Calculations on MgMnSe2 in P-4m2 (at 1.5 GPa) with r²SCAN yield a volume per atom of 24.9 Å³/atom.